Relaxed structures from a DFT study of these cases:
- interstitial Cl in Ti2AlC (P63/mmc)
- a neutral Al vacancy in Ti2AlC (P63/mmc)
- Cl trapped at a vacancy of Al in Ti2AlC (P63/mmc)
- a neutral C vacancy in Ti2AlC (P63/mmc)
- Cl trapped at a vacancy of C in Ti2AlC (P63/mmc)
- a neutral Ti vacancy in Ti2AlC (P63/mmc); reconstructed, with one Al atom moved from its own site to a site of Ti
- Cl trapped at a vacancy of Ti in Ti2AlC (P63/mmc)
- Cl migration by the interstitial mechanism in Ti2AlC (P63/mmc)

They can include metastable forms, forms that only their symmetry keeps from distorting, and reference structures, such as a clean host or a free molecule. Many lattices were held, and may come from another functional. Learned potentials proposed many of the starting structures, and made any amorphous part.

A supercell (32 Al, 32 C, 1 Cl and 64 Ti atoms), relaxed in r2SCAN:
129
Lattice="6.1131 -10.5883 0 -6.1131 -10.5883 0 0 0 -13.7095" pbc="T T T"
C -1.527 -13.235 -13.706
C 1.526 -13.235 -13.706
C 0 -10.591 -13.704
C -4.582 -7.939 -13.707
C 4.581 -7.939 -13.708
Ti -0.001 -19.415 -12.575
Ti -1.545 -16.741 -12.583
Ti 1.544 -16.741 -12.583
Ti -3.07 -14.126 -12.585
Ti 3.069 -14.126 -12.585
Ti -4.574 -11.497 -12.582
Ti 4.572 -11.497 -12.582
Ti -3.031 -8.822 -12.582
Ti 0 -8.81 -12.585
Ti 3.029 -8.822 -12.583
Ti -1.528 -6.175 -12.571
Ti 1.527 -6.175 -12.572
Ti 0 -3.531 -12.569
Ti -0.001 -14.129 -12.541
Ti -1.537 -11.468 -12.543
Ti 1.536 -11.468 -12.543
Cl -0.001 -19.394 -10.282
Al -0.001 -17.005 -10.281
Al -1.653 -14.9 -10.281
Al 1.652 -14.9 -10.281
Al -3.036 -12.502 -10.281
Al 3.035 -12.503 -10.281
Al -0.001 -12.354 -10.281
Al -4.057 -10.017 -10.281
Al 4.054 -10.018 -10.282
Al -1.391 -9.653 -10.281
Al 1.389 -9.652 -10.281
Al -3.046 -7.045 -10.281
Al 0 -7.03 -10.281
Al 3.045 -7.045 -10.281
Al -1.509 -4.418 -10.281
Al 1.509 -4.418 -10.281
Al -0.001 -1.767 -10.281
Ti -0.001 -19.415 -7.988
Ti -1.545 -16.741 -7.98
Ti 1.544 -16.741 -7.98
Ti -3.07 -14.126 -7.978
Ti -0.001 -14.129 -8.022
Ti 3.068 -14.126 -7.978
Ti -4.574 -11.497 -7.98
Ti -1.538 -11.468 -8.02
Ti 1.536 -11.468 -8.02
Ti 4.572 -11.497 -7.98
Ti -3.031 -8.822 -7.98
Ti -0.001 -8.81 -7.978
Ti 3.029 -8.822 -7.98
Ti -1.528 -6.175 -7.992
Ti 1.527 -6.175 -7.991
Ti -0.001 -3.531 -7.994
C -1.527 -13.235 -6.857
C 1.526 -13.235 -6.857
C -0.001 -10.591 -6.859
C -4.582 -7.939 -6.856
C 4.581 -7.939 -6.855
C -0.001 -0.005 -6.853
C -0.001 -15.878 -6.837
C -3.053 -10.591 -6.838
C 3.052 -10.591 -6.838
C -1.526 -7.937 -6.829
C 1.524 -7.937 -6.829
C -3.051 -5.294 -6.827
C -0.001 -5.294 -6.842
C 3.05 -5.294 -6.826
C -1.527 -2.653 -6.827
C 1.525 -2.653 -6.827
Ti -0.001 -17.646 -5.698
Ti -1.526 -14.992 -5.692
Ti 1.525 -14.992 -5.692
Ti -3.049 -12.354 -5.692
Ti -0.001 -12.353 -5.718
Ti 3.048 -12.354 -5.692
Ti -4.584 -9.707 -5.697
Ti -1.524 -9.712 -5.693
Ti 1.522 -9.713 -5.693
Ti 4.582 -9.707 -5.697
Ti -3.059 -7.061 -5.685
Ti -0.001 -7.054 -5.685
Ti 3.058 -7.061 -5.684
Ti -1.524 -4.415 -5.684
Ti 1.522 -4.415 -5.684
Ti -0.001 -1.763 -5.685
Al -0.001 -19.412 -3.427
Al -1.521 -16.767 -3.427
Al 1.52 -16.767 -3.427
Al -3.056 -14.119 -3.427
Al 0 -14.103 -3.427
Al 3.055 -14.119 -3.427
Al -4.581 -11.467 -3.427
Al -1.514 -11.48 -3.427
Al 1.513 -11.481 -3.427
Al 4.58 -11.467 -3.427
Al -3.06 -8.834 -3.427
Al -0.001 -8.826 -3.427
Al 3.059 -8.834 -3.427
Al -1.528 -6.179 -3.427
Al 1.527 -6.179 -3.427
Al -0.001 -3.531 -3.427
Ti -0.001 -17.646 -1.155
Ti -1.526 -14.992 -1.161
Ti 1.525 -14.992 -1.161
Ti -3.049 -12.354 -1.161
Ti 3.048 -12.354 -1.161
Ti -4.584 -9.707 -1.156
Ti -1.524 -9.712 -1.16
Ti 1.523 -9.713 -1.161
Ti 4.582 -9.707 -1.156
Ti -3.059 -7.061 -1.169
Ti -0.001 -7.054 -1.169
Ti 3.058 -7.061 -1.169
Ti -1.523 -4.415 -1.169
Ti 1.522 -4.415 -1.169
Ti -0.001 -1.763 -1.168
Ti 0 -12.353 -1.136
C 0 -15.878 -0.016
C -3.053 -10.591 -0.015
C 3.052 -10.591 -0.016
C -1.525 -7.937 -0.025
C 1.524 -7.937 -0.025
C -3.051 -5.294 -0.027
C 0 -5.294 -0.012
C 3.05 -5.294 -0.027
C -1.526 -2.653 -0.026
C 1.526 -2.653 -0.026
C -0.001 -0.005 0

A supercell (32 Al, 32 C, 1 Cl and 64 Ti atoms), relaxed in r2SCAN:
129
Lattice="6.1131 -10.5883 0 -6.1131 -10.5883 0 0 0 -13.7095" pbc="T T T"
C -1.528 -13.235 -13.708
C -3.055 -10.589 -13.708
C 0 -10.59 -13.708
C 4.585 -7.941 -13.639
Ti 1.551 -16.755 -12.598
Ti 0.018 -14.104 -12.573
Ti 3.059 -14.145 -12.6
Ti -4.581 -11.491 -12.566
Ti -1.527 -11.472 -12.556
Ti 4.581 -11.496 -12.597
Ti -3.063 -8.818 -12.551
Ti -0.019 -8.818 -12.571
Ti -1.507 -6.162 -12.599
Ti 1.508 -6.16 -12.597
Ti -0.027 -3.516 -12.6
Ti 0.018 -19.447 -12.548
Ti -1.505 -16.729 -12.55
Ti -3.057 -14.13 -12.543
Ti 1.54 -11.469 -12.546
Ti 3.018 -8.824 -12.548
Al 0.723 -17.795 -10.308
Al 1.505 -15.045 -10.283
Al -1.42 -14.819 -10.285
Al 2.947 -12.641 -10.279
Al -3.033 -12.363 -10.282
Al 0.005 -12.327 -10.282
Al 4.033 -10.289 -10.309
Al -4.479 -9.847 -10.284
Al -1.56 -9.718 -10.282
Al 1.326 -9.733 -10.283
Al 0.064 -7.054 -10.283
Al -2.783 -7.002 -10.281
Al 2.843 -6.236 -10.311
Al -1.528 -4.41 -10.28
Al 1.325 -4.149 -10.28
Al -0.037 -1.7 -10.283
Cl 4.547 -7.95 -9.762
Ti 0.006 -19.423 -8.018
Ti -1.523 -16.753 -8.016
Ti 1.569 -16.751 -7.973
Ti -3.063 -14.135 -8.025
Ti 0.016 -14.111 -7.996
Ti 3.056 -14.145 -7.966
Ti -4.587 -11.489 -8.002
Ti -1.528 -11.474 -8.009
Ti 1.543 -11.473 -8.019
Ti 4.573 -11.519 -7.972
Ti -3.064 -8.814 -8.017
Ti -0.015 -8.816 -7.997
Ti 3.038 -8.834 -8.008
Ti -1.508 -6.165 -7.967
Ti 1.492 -6.145 -7.972
Ti -0.026 -3.515 -7.965
C 0.005 -15.882 -6.852
C -1.53 -13.238 -6.862
C -3.057 -10.588 -6.862
C 0.001 -10.591 -6.86
C 1.522 -7.938 -6.853
C -0.002 -0.007 -6.855
C -3.054 -15.883 -6.84
C 1.528 -13.233 -6.839
C 4.574 -13.242 -6.808
C 3.054 -10.589 -6.836
C -4.588 -7.946 -6.843
C -1.532 -7.943 -6.841
C 4.583 -7.944 -6.818
C -3.048 -5.302 -6.81
C -0.001 -5.283 -6.811
C 1.531 -2.65 -6.844
Ti -0.001 -17.646 -5.706
Ti -1.525 -14.997 -5.71
Ti 1.522 -14.999 -5.68
Ti -3.053 -12.355 -5.71
Ti -0.003 -12.35 -5.706
Ti 3.043 -12.35 -5.681
Ti -4.585 -9.713 -5.711
Ti -1.531 -9.711 -5.706
Ti 1.521 -9.706 -5.707
Ti 4.587 -9.709 -5.704
Ti -3.057 -7.073 -5.683
Ti -0.001 -7.066 -5.68
Ti 3.053 -7.06 -5.706
Ti -1.529 -4.414 -5.661
Ti 1.538 -4.404 -5.685
Ti 0.006 -1.761 -5.68
Al 0.002 -19.415 -3.424
Al -1.529 -16.768 -3.424
Al 1.513 -16.779 -3.422
Al -3.043 -14.108 -3.429
Al -0.007 -14.109 -3.429
Al 3.049 -14.11 -3.426
Al -4.571 -11.473 -3.429
Al -1.529 -11.475 -3.429
Al 1.51 -11.467 -3.428
Al 4.585 -11.457 -3.422
Al -3.057 -8.845 -3.428
Al -0.006 -8.838 -3.428
Al 3.055 -8.826 -3.423
Al -1.534 -6.189 -3.426
Al 1.544 -6.186 -3.422
Al 0.013 -3.532 -3.426
Ti -1.525 -14.994 -1.154
Ti 1.525 -14.999 -1.174
Ti -0.001 -12.347 -1.152
Ti 3.047 -12.343 -1.17
Ti -4.582 -9.712 -1.153
Ti -1.531 -9.71 -1.152
Ti 1.521 -9.704 -1.153
Ti -3.06 -7.071 -1.169
Ti 0.001 -7.063 -1.173
Ti -1.528 -4.412 -1.194
Ti 1.541 -4.407 -1.167
Ti 0.005 -1.76 -1.174
Ti -0.012 -17.658 -1.143
Ti -3.052 -12.354 -1.149
Ti 4.583 -9.689 -1.143
Ti 3.071 -7.064 -1.141
C -3.045 -15.882 -0.011
C 0.005 -15.877 -0.011
C 1.533 -13.231 -0.018
C 4.576 -13.24 -0.045
C 3.051 -10.577 -0.011
C -4.591 -7.951 -0.009
C -1.534 -7.941 -0.016
C 1.522 -7.939 -0.006
C -3.047 -5.299 -0.044
C 0 -5.283 -0.042
C 1.531 -2.652 -0.014
C 0.002 -0.006 -0.007

A supercell (31 Al, 32 C, 1 Cl and 64 Ti atoms), relaxed in r2SCAN:
128
Lattice="6.1131 -10.5883 0 -6.1131 -10.5883 0 0 0 -13.7095" pbc="T T T"
C -1.525 -18.529 -13.69
C 1.524 -18.529 -13.69
C -0.001 -15.888 -13.69
C -1.527 -13.239 -13.698
C 1.526 -13.239 -13.698
C -3.057 -10.588 -13.699
C 0 -10.589 -13.707
C 3.056 -10.588 -13.699
C -1.531 -7.943 -13.698
C 1.53 -7.943 -13.698
Ti -3.072 -14.117 -12.572
Ti 3.071 -14.117 -12.571
Ti -4.59 -11.486 -12.572
Ti -1.527 -11.472 -12.553
Ti 1.527 -11.472 -12.553
Ti 4.589 -11.486 -12.572
Ti 0 -8.827 -12.553
Ti -1.519 -6.166 -12.572
Ti 1.518 -6.166 -12.572
Ti 0 -3.531 -12.606
Ti 0 -19.422 -12.549
Ti -1.535 -16.762 -12.549
Ti 1.534 -16.762 -12.549
Ti 0 -14.118 -12.547
Ti -3.055 -8.826 -12.548
Ti 3.054 -8.826 -12.548
Al 0 -17.645 -10.283
Al -1.552 -14.989 -10.282
Al 1.551 -14.989 -10.282
Al -3.062 -12.355 -10.281
Al 3.062 -12.355 -10.281
Al 0 -12.347 -10.28
Al -4.588 -9.732 -10.282
Al -1.523 -9.709 -10.281
Al 1.522 -9.709 -10.281
Al 4.587 -9.732 -10.282
Al 0 -7.052 -10.281
Al -3.036 -7.045 -10.282
Al 3.036 -7.045 -10.282
Al -1.508 -4.399 -10.28
Al 1.508 -4.399 -10.28
Al 0 -1.788 -10.28
Ti 0 -19.423 -8.018
Ti -1.536 -16.762 -8.017
Ti 1.535 -16.762 -8.017
Ti -3.07 -14.112 -7.991
Ti 0 -14.117 -8.016
Ti 3.069 -14.112 -7.991
Ti -4.585 -11.488 -7.991
Ti -1.529 -11.473 -8.003
Ti 1.528 -11.473 -8.003
Ti 4.585 -11.488 -7.991
Ti -3.054 -8.828 -8.015
Ti 0 -8.826 -8.004
Ti 3.053 -8.828 -8.015
Ti -1.515 -6.17 -7.991
Ti 1.515 -6.17 -7.991
Ti 0 -3.531 -7.945
C -1.525 -18.529 -6.877
C 1.524 -18.529 -6.877
C 0 -15.889 -6.877
C -1.527 -13.238 -6.861
C 1.526 -13.238 -6.861
C -3.056 -10.588 -6.861
C 0 -10.589 -6.85
C 3.056 -10.589 -6.861
C -1.53 -7.944 -6.862
C 1.529 -7.944 -6.862
C -3.053 -5.294 -6.848
C 0 -5.287 -6.787
C 3.053 -5.294 -6.849
C -1.521 -2.653 -6.789
C 1.52 -2.653 -6.789
C 0 -0.005 -6.849
Ti 0 -17.65 -5.719
Ti -1.514 -15.007 -5.717
Ti 1.513 -15.007 -5.717
Ti 0 -12.359 -5.701
Ti -3.043 -12.347 -5.691
Ti 3.043 -12.347 -5.691
Ti -4.582 -9.693 -5.715
Ti -1.534 -9.704 -5.699
Ti 1.534 -9.704 -5.699
Ti 4.581 -9.693 -5.715
Ti -3.067 -7.071 -5.716
Ti 0 -7.077 -5.692
Ti 3.067 -7.071 -5.716
Ti -1.579 -4.443 -5.667
Ti 1.579 -4.443 -5.668
Ti 0 -1.705 -5.668
Al 0 -19.409 -3.429
Al -1.519 -16.779 -3.428
Al 1.518 -16.779 -3.428
Al 0 -14.155 -3.425
Al -2.814 -14.054 -3.428
Al 2.813 -14.055 -3.429
Al -1.468 -11.44 -3.423
Al 1.467 -11.44 -3.423
Al -4.392 -11.293 -3.429
Al 4.392 -11.293 -3.429
Al -0.001 -8.896 -3.424
Al -3.088 -8.808 -3.425
Al 3.087 -8.808 -3.425
Al -1.59 -6.435 -3.429
Al 1.589 -6.434 -3.429
Cl -0.001 -3.529 -3.062
Ti -3.033 -12.341 -1.153
Ti 3.032 -12.341 -1.153
Ti 0 -7.089 -1.153
Ti -1.549 -4.425 -1.199
Ti 1.548 -4.425 -1.199
Ti 0 -1.74 -1.199
Ti 0 -17.65 -1.138
Ti -1.52 -15.005 -1.138
Ti 1.519 -15.005 -1.138
Ti 0 -12.357 -1.147
Ti -4.584 -9.699 -1.141
Ti -1.533 -9.704 -1.149
Ti 1.532 -9.704 -1.149
Ti 4.583 -9.699 -1.141
Ti -3.063 -7.066 -1.14
Ti 3.062 -7.066 -1.14
C 0 -5.29 -0.055
C -1.524 -2.651 -0.055
C 1.523 -2.651 -0.055
C -3.054 -5.294 -0.011
C 3.053 -5.294 -0.011
C 0 -0.005 -0.01

A supercell (32 Al, 31 C, 1 Cl and 64 Ti atoms), relaxed in r2SCAN:
128
Lattice="6.1131 -10.5883 0 -6.1131 -10.5883 0 0 0 -13.7095" pbc="T T T"
C -1.521 -7.937 -13.707
C 1.523 -7.937 -13.707
C 0.001 -5.302 -13.707
Ti -1.53 -16.757 -12.559
Ti 1.531 -16.757 -12.559
Ti -3.05 -14.124 -12.559
Ti 0.001 -14.118 -12.557
Ti 3.052 -14.125 -12.559
Ti -1.519 -11.473 -12.559
Ti 1.521 -11.473 -12.559
Ti -3.042 -8.816 -12.55
Ti 0.001 -8.825 -12.555
Ti 3.044 -8.816 -12.551
Ti -1.528 -6.176 -12.556
Ti 1.53 -6.176 -12.556
Ti 0.001 -3.545 -12.551
Ti 0.001 -19.261 -12.467
Ti -4.454 -11.547 -12.467
Ti 4.455 -11.547 -12.467
Al 0.001 -17.602 -10.258
Al -1.529 -14.999 -10.278
Al 1.531 -14.999 -10.278
Al -3.017 -12.372 -10.258
Al 3.019 -12.372 -10.258
Al 0.001 -12.347 -10.278
Al -4.566 -9.694 -10.272
Al -1.528 -9.705 -10.281
Al 1.53 -9.705 -10.281
Al 4.568 -9.694 -10.272
Al -3.055 -7.057 -10.281
Al 0.001 -7.057 -10.281
Al 3.058 -7.057 -10.281
Al -1.527 -4.408 -10.28
Al 1.529 -4.408 -10.28
Al 0.001 -1.782 -10.273
Ti 0.001 -19.413 -8.013
Ti -1.528 -16.764 -8.002
Ti 1.53 -16.764 -8.002
Ti -3.055 -14.119 -8.003
Ti 0.001 -14.119 -8.004
Ti 3.057 -14.119 -8.003
Ti -4.585 -11.471 -8.014
Ti -1.526 -11.471 -8.003
Ti 1.528 -11.471 -8.003
Ti 4.587 -11.471 -8.014
Ti -3.056 -8.825 -8.005
Ti 0.001 -8.824 -8.007
Ti 3.058 -8.825 -8.005
Ti -1.528 -6.177 -8.007
Ti 1.529 -6.177 -8.007
Ti 0.001 -3.529 -8.005
C 0.001 -15.882 -6.853
C -1.527 -13.236 -6.853
C 1.528 -13.236 -6.853
C -3.058 -10.588 -6.855
C 0.001 -10.588 -6.855
C 3.06 -10.588 -6.855
C -4.585 -7.943 -6.855
C -1.527 -7.941 -6.857
C 1.528 -7.941 -6.857
C 4.587 -7.943 -6.855
C -3.056 -5.294 -6.855
C 0.001 -5.295 -6.857
C 3.057 -5.294 -6.855
C -1.526 -2.645 -6.855
C 1.528 -2.645 -6.855
C 0.001 0 -6.855
Ti 0.001 -17.648 -5.706
Ti -1.528 -15 -5.703
Ti 1.529 -15 -5.703
Ti -3.056 -12.352 -5.705
Ti 0.001 -12.352 -5.703
Ti 3.058 -12.352 -5.706
Ti -4.585 -9.706 -5.696
Ti -1.526 -9.705 -5.707
Ti 1.528 -9.705 -5.707
Ti 4.587 -9.706 -5.696
Ti -3.055 -7.057 -5.707
Ti 0.001 -7.058 -5.706
Ti 3.057 -7.057 -5.707
Ti -1.528 -4.413 -5.708
Ti 1.53 -4.413 -5.708
Ti 0.001 -1.763 -5.697
Al -3.018 -8.805 -3.452
Al 3.018 -8.805 -3.452
Al 0.001 -3.575 -3.452
Al 0.001 -19.395 -3.437
Al -1.527 -16.768 -3.43
Al 1.53 -16.768 -3.43
Al -3.056 -14.119 -3.429
Al 0.001 -14.119 -3.429
Al 3.058 -14.119 -3.429
Al -4.566 -11.482 -3.438
Al -1.528 -11.471 -3.429
Al 1.53 -11.472 -3.429
Al 4.568 -11.482 -3.438
Al 0.001 -8.829 -3.432
Al -1.53 -6.178 -3.432
Al 1.531 -6.177 -3.432
Ti 0.001 -17.632 -1.159
Ti -1.528 -15 -1.154
Ti 1.53 -15 -1.154
Ti -3.042 -12.36 -1.159
Ti 0.001 -12.352 -1.155
Ti 3.044 -12.36 -1.159
Ti -1.519 -9.704 -1.151
Ti 1.521 -9.704 -1.151
Ti -4.454 -9.63 -1.242
Ti 4.455 -9.63 -1.243
Ti -3.05 -7.052 -1.151
Ti 0.001 -7.058 -1.153
Ti 3.052 -7.052 -1.151
Ti -1.53 -4.419 -1.151
Ti 1.531 -4.419 -1.151
Ti 0.001 -1.916 -1.243
C 0.001 -15.875 -0.003
C -4.578 -13.244 0
C -1.521 -13.239 -0.003
C 1.523 -13.239 -0.003
C -3.045 -10.588 0
C 0.001 -10.588 0
C 3.047 -10.588 0
C -4.578 -7.932 0
C 4.58 -7.932 -0.001
C -3.056 -5.294 0
C 3.057 -5.294 0
C -1.533 -2.656 0
Cl 0 0 -0.001

A supercell (32 Al, 32 C, 1 Cl and 63 Ti atoms), relaxed in r2SCAN:
128
Lattice="6.1131 -10.5883 0 -6.1131 -10.5883 0 0 0 -13.7095" pbc="T T T"
C -0.002 -15.883 -13.687
C 3.049 -15.883 -13.685
C 4.542 -13.262 -13.66
C 1.525 -13.243 -13.685
C 0 -10.593 -13.705
C 3.063 -10.599 -13.701
C -1.531 -7.941 -13.705
C -0.005 -5.285 -13.701
Ti -0.008 -19.415 -12.565
Ti -1.534 -16.769 -12.552
Ti -3.064 -14.123 -12.565
Ti -4.597 -11.479 -12.614
Ti -1.541 -11.464 -12.569
Ti 4.595 -11.471 -12.552
Ti -3.056 -8.84 -12.57
Ti -0.002 -8.826 -12.562
Ti 3.055 -8.828 -12.564
Ti 1.525 -6.178 -12.565
Ti 0.006 -3.522 -12.554
Ti 1.519 -16.778 -12.545
Ti -0.015 -14.119 -12.546
Ti 3.033 -14.132 -12.525
Ti 1.524 -11.469 -12.546
Ti -1.528 -6.185 -12.549
Al -0.001 -17.664 -10.282
Al -1.543 -14.991 -10.282
Al 1.513 -15.005 -10.276
Al -3.077 -12.344 -10.29
Al -0.019 -12.347 -10.284
Al 3.072 -12.345 -10.278
Al -4.588 -9.726 -10.289
Al -1.532 -9.707 -10.286
Al 1.529 -9.7 -10.285
Al 4.589 -9.705 -10.283
Al -3.06 -7.08 -10.284
Al 0.005 -7.06 -10.284
Al 3.05 -7.061 -10.286
Al -1.514 -4.401 -10.278
Al 1.528 -4.406 -10.283
Al 0.022 -1.751 -10.285
Ti 0.006 -19.421 -8
Ti -1.528 -16.766 -8.016
Ti 1.531 -16.769 -8.015
Ti -3.061 -14.109 -8
Ti -0.001 -14.115 -8.014
Ti 3.063 -14.114 -8.013
Ti -4.581 -11.47 -7.976
Ti -1.536 -11.468 -8.001
Ti 1.532 -11.47 -8.014
Ti 4.598 -11.468 -8.001
Ti -3.057 -8.833 -8
Ti 0.005 -8.822 -8.01
Ti 3.056 -8.823 -8.01
Ti -1.524 -6.176 -8.012
Ti 1.53 -6.178 -8.01
Ti 0.009 -3.521 -8
C -1.526 -18.528 -6.866
C -3.053 -15.882 -6.867
C 0.006 -15.88 -6.872
C 3.057 -15.878 -6.87
C -1.525 -13.235 -6.852
C 1.533 -13.238 -6.87
C 0.006 -10.589 -6.865
C 3.058 -10.591 -6.864
C -4.582 -7.939 -6.853
C -1.525 -7.938 -6.865
C 1.531 -7.94 -6.856
C 0 -5.292 -6.864
C -1.525 -2.646 -6.852
C -4.58 -13.231 -6.818
C -6.106 -10.587 -6.818
C -3.055 -10.587 -6.818
Ti 0.002 -17.64 -5.714
Ti -1.521 -15.003 -5.715
Ti 1.531 -15.001 -5.712
Ti -3.035 -12.361 -5.675
Ti 0.01 -12.356 -5.716
Ti 3.057 -12.358 -5.709
Ti -4.58 -9.682 -5.675
Ti -1.502 -9.691 -5.705
Ti 1.533 -9.708 -5.705
Ti 4.566 -9.693 -5.703
Ti -3.053 -7.05 -5.713
Ti -0.001 -7.053 -5.702
Ti 3.064 -7.055 -5.705
Ti -1.531 -4.41 -5.707
Ti 1.531 -4.436 -5.703
Ti -0.01 -1.771 -5.686
Cl -4.578 -11.464 -3.907
Al -0.176 -19.239 -3.426
Al 1.527 -16.76 -3.425
Al -1.496 -16.745 -3.43
Al -2.991 -14.355 -3.427
Al 0.009 -14.133 -3.426
Al 3.033 -14.139 -3.421
Al 1.526 -11.503 -3.424
Al -1.299 -11.415 -3.428
Al 4.368 -11.409 -3.426
Al 0.055 -8.797 -3.427
Al 3.001 -8.794 -3.43
Al -2.878 -8.655 -3.427
Al -1.558 -6.162 -3.425
Al 1.53 -6.241 -3.431
Al -0.052 -3.765 -3.428
Ti -3.009 -12.382 -1.173
Ti -1.521 -9.702 -1.163
Ti 4.585 -9.723 -1.164
Ti -4.586 -9.649 -1.174
Ti -0.008 -7.056 -1.152
Ti 3.061 -7.057 -1.159
Ti 1.514 -4.405 -1.165
Ti -0.007 -17.632 -1.141
Ti -1.519 -15.014 -1.14
Ti 1.517 -15.008 -1.134
Ti 0.012 -12.362 -1.137
Ti 3.046 -12.369 -1.127
Ti 1.528 -9.713 -1.149
Ti -3.057 -7.045 -1.14
Ti -1.546 -4.416 -1.13
Al -0.122 -1.836 -1.074
C -4.582 -13.227 -0.052
C -6.102 -10.59 -0.052
C -3.076 -10.6 -0.06
C -1.538 -13.236 -0.004
C -4.589 -7.95 -0.004
C 4.582 -7.95 -0.001
C 1.528 -7.941 -0.006
C 3.047 -5.292 -0.001
